* hexagonal Pt5Co (space group P-62m), Al_Pt (next to 2 Co and 10 Pt), site fraction 1/30: SevenNet-l3i5 (machine-learned potential) energy of substitution -2.54 eV
* trigonal AlNiTh (space group P31m), Pb_Al, site fraction 1/9: r²SCAN+rVV10+SOC (remark: doubtful: it includes the strain energy of another functional's geometry) energy of substitution 0.65 eV
* Si2CN4 (space group Aea2), Ge substituting for C, 1 in 4: PET-OMAD-S (machine-learned potential) energy of substitution 2.85 eV
* hexagonal Ga5InSr3Ba2 (space group P-6m2), Zn_Ga (3-fold site), site fraction 1/20: r2SCAN energy of substitution 0.45 eV
* monoclinic BiBaK2H (space group P2/m), Rb_Ba, site fraction 1/6: vdW-DF-cx (remark: doubtful: it includes the strain energy of another functional's geometry) energy of substitution 0.95 eV
* NbPtS4 (space group P-3m1), Cl substituting for S (next to 3 Nb), 1 in 16: LDA (remark: doubtful: it includes the strain energy of another functional's geometry) energy of substitution -0.69 eV
* rhombohedral CuAuRh2Sc4 (space group R-3m), Co_Cu, site fraction 1/4: PBEsol energy of substitution -0.10 eV
* orthorhombic TlMgKSiTe4 (space group I222), Ag_Mg, site fraction 1/4: r²SCAN+D3(BJ) energy of substitution 2.56 eV
* tetragonal barium zirconate (space group I4/mcm), Y_Ba, site fraction 1/8: r²SCAN+D3(BJ) energy of substitution 1.69 eV
* trigonal Au2Ca2PSb (space group P3m1), S_Sb, site fraction 1/9: r2SCAN (remark: doubtful) energy of substitution -0.16 eV
* trigonal Al4In2N5As (space group P3m1), Cd_In (site 1 of 2), site fraction 1/6: SOGGA energy of substitution 0.46 eV
* hexagonal Co6CaAs4 (space group P-6m2), Ir_Co (11-fold site), site fraction 1/18: PBEsol (remark: doubtful: the cells may be in different spin or electronic states, so their differences needn't come from the stated change) energy of substitution 0.18 eV